{"compound": "Ba3TiO5", "space_group": "I4/mcm", "method": "HSE06", "calculated minimum direct band gap [eV]": 4.13}
{"compound": "LuNbO4", "space_group": "I41/amd", "method": "r2SCAN", "total magnetic moment per atom [μ_B/atom]": 0.00}
{"compound": "BaB2O3F2", "space_group": "P321", "method": "r2SCAN", "electronic contribution to the dielectric constant": 2.76, "frequency of the lowest Γ-point optical mode [cm^-1]": 74, "ω_max(Γ) with LO–TO splitting [cm^-1]": 1236}
{"compound": "ScZr3In2N2", "space_group": "P3m1", "method": "r2SCAN", "vF (rms) [10⁵ m/s]": 3.56, "intermediate plasma frequency ωp normalized to the smallest ωp": 1.9}